Calculated properties

Compound; System; Method; Remark; Relative energy of the final state (zero: separated neutral dangling bond and NH3 gas molecule) [eV]
Ga dangling bond with two As and one O back-bond near the Al2O3/cation-terminated In0.5Ga0.5As(001) interface; 0.5 Å into the In0.5Ga0.5As from interface 1, the upper cation-terminated (001) face of In0.5Ga0.5As against Al2O3, total charge 0, reaction: among the atoms of Ga• + NH3, a step that breaks N-H and forms Ga-H and Al-O; HSE; "one path at one site in one model; an end point may not be fully relaxed; the path dips below its end; the products have a lower arrangement; not checked against measurements"; 1.25